First-principles data

tetragonal VW2MoSi8 (P4/mmm); PET-OMat-S (machine-learned potential); lowest optical phonon at the zone centre (negative if imaginary) 84.99 cm⁻¹
trigonal CaIrRhO6 (P312), lattice parameters set to BaIrRhO6 values; GGA-PBEsol; lowest optical phonon at the zone centre (negative if imaginary) -29.75 cm⁻¹
orthorhombic ScV2N3 (Immm); rSCAN; density of states within about 0.2 eV of the Fermi level 0.605 states/eV per atom
monoclinic PoTeSe4 (C2); LDA (remark: doubtful: it relaxed to a cell whose proportions differ from the given one's by over 8%); volume 26.3 Å³ per atom
α-PbO2-type CaCl2; GGA-PBEsol; bulk modulus 30 GPa
monoclinic Cd3Hg3Se2S4 (Cm); r²SCAN+rVV10; computed band gap 0.46 eV
monoclinic MgNb2O6 (C2/m); GGA-PBEsol (remark: doubtful); hole mass (harmonic mean over directions) 2.566 m_e
cubic NbIrSi (F-43m), lattice parameters set to NbIrGe values; HSE06; lowest optical phonon at the zone centre (negative if imaginary) 220.9 cm⁻¹